compound  space group  system  method  result
GeSSe  P3m1  -  PET-OMat-S+D3(BJ) (machine-learned potential)  K0 37 GPa
Sn3S4Se2  Cm  sheet, 2 layers  PBE+D3(BJ)  mean distance to the closest neighbouring atom 2.614 angstrom; out-of-plane distance between the outermost atoms 9.033 angstrom; average interlayer spacing 5.908 angstrom